Simulation summary

1. K2NiCl3F (Immm, No. 71): HSE calculated bandgap energy 4.75 eV